Simulation summary

| Compound | System | Theory | Maximum site-projected spin moment [μB] |
|---|---|---|---|
| CoBr2 | 2D sheet, bilayer, parallel stacking, Br over Br | LDA (VWN) | 2.406 |